Computed values

r²SCAN run on P substituting for Al at the coincidence interface of Al3Sc(111) with N-terminated WC-type TaN(0001), one solute atom per 0.87 nm², matched at 1:4 surface cells, rotated by 0°, TaN strained by -1.6% and -1.6% (remark: not checked against measurements; an idealized interface, with no sites tried inside the TaN) finished: segregation energy from a substitutional site in bulk Al3Sc (negative if bound) (most stable site) = -0.25 eV
r²SCAN run on substitutional Ti (for Sc) at the Al3Sc(111)/Si-terminated cubic SiC(111) (3C) coincidence interface, substitution at the most compressed Sc site, coverage one solute per 1.16 nm², 4 and 13 surface cells matched, relative rotation 13.9°, SiC strained 4.1% and 4.1% (remark: not checked against measurements; an idealized interface, with no sites tried inside the SiC) finished: segregation energy from a substitutional site in bulk Al3Sc (negative if bound) = -0.80 eV